Computed values

## La2Rh2Bi (P4/mbm)
r2SCAN results
N(EF) including spin-orbit coupling: 0.53 per eV per atom

## Sc2MgAl (P4/mmm)
r2SCAN results
Sc–Al nearest-neighbor distance: 2.96 angstrom
NN Mg–Mg separation: 3.16 angstrom

## La2Pt2Sn (P4/mbm)
r2SCAN results
imaginary part of the interband dielectric function at 3 eV: 14
imaginary part of the interband dielectric function at 5 eV: 7.7

## antiperovskite Sc3AlN
r2SCAN results
imaginary part of the interband dielectric function at 0.5 eV: 0.00
imaginary part of the interband dielectric function at 0.75 eV: 0.00
imaginary part of the interband dielectric function at 1 eV: 0.57
imaginary part of the interband dielectric function at 1.25 eV: 9.5
imaginary part of the interband dielectric function at 1.5 eV: 16
imaginary part of the interband dielectric function at 2 eV: 24